Simulation summary

GGA-PBEsol run on Mo₃K₂As₃ in P6̄m2, W substitutional on Mo (W(Mo)) (site 2 of 2), on 1 of 12 sublattice sites finished: substitution energy E_sub = 0.32 eV
r²SCAN run on Ni₃CoFe₄B₄ in Amm2 finished: theoretical VBM–CBM gap = 0.00 eV
r²SCAN+rVV10 run on VCr2AlB4 in Pmmm, neutral N interstitial, 32-atom cell, from the pure elements finished: E_form = 0.22 eV
HSE12 run on Sr2AuIn3 in Cm, (010) surface, 7.3 Å film finished: mean density of states in a window of roughly ±0.2 eV centred on EF = 0.564 states/eV per atom
r²SCAN run on Ru3Rh2CoAl6 in Immm, (001) surface, 6.3 Å film finished: mean density of states in a window of roughly ±0.2 eV centred on EF = 0.514 states/eV per atom
r²SCAN run on (110) ordered Ta₀.₂Nb₀.₈Mn surface in P4/mmm, t_film = 8.6 Å finished: theoretical VBM–CBM gap = 0.00 eV
PBEsol+DMFT run on WNb₂HfN₂ in P4mm finished: largest long-lived d-shell local moment in the paramagnetic state = 0.158 μB, highest instantaneous on-site magnetic moment of the d electrons = 1.729 μB
HSE run on Sc4PdCu2Ga in R-3m (remark: doubtful: it includes the strain energy of another functional's geometry) finished: ΔEf = -0.60 eV atom⁻¹
r²SCAN run on (100) CrCuSrAs₂ surface in I4̄m2, t_film = 4.0 Å finished: γ_surf = 0.74 J m-2
PET-MAD-S 1.6 (machine-learned potential) run on ScYMg₁₄ in P4/mmm finished: VRH shear modulus G = 14.20 GPa, Young's modulus (Voigt–Reuss–Hill average) = 37.47 GPa, C11 = 59.54 GPa, C12 = 24.07 GPa, C13 = 36.61 GPa, C33 = 33.81 GPa
r²SCAN run on AgAl3As2Se2 in P-4m2, I substituting for Se, 25% I finished: a = 4.039 Å, lattice parameter c = 12.13 Å, average distance from the dopant site to its 4 nearest neighbors = 2.962 Å, volumetric strain based on volume per atom = 4.004 %
r²SCAN run on Co₆PtIrSi₄ in Pm finished: mean density of states in a window of roughly ±0.4 eV centred on EF = 0.545 states/eV per atom, spin polarization near the Fermi level = -33.06 %, highest spin magnetic moment among all atomic sites = 1.255 μB